First-principles data

When BaIn2TeSe3 (C2) (ε_biax = -3% in the (100) plane) is calculated with r²SCAN, the elastic strain energy is 9.454 meV atom⁻¹ and the mean biaxial stress (tension positive) is -1.597 GPa.